Computed values

When a cadmium dopant on a magnesium site (Cd<sub>Mg</sub>) in monoclinic MgLaNi<sub>2</sub>As<sub>2</sub> (C2/m, monoclinic) (on 1 of 4 sublattice sites) is calculated with DFT (r2SCAN), the substitutional energy is 1.35 eV.
We ran HSEsol on the (10-10) surface of CdZn2S2Se (P63mc) (10.3 Å film) (remark: doubtful: it includes the strain energy of another functional's geometry) and found that its surface formation energy is 0.39 J m-2.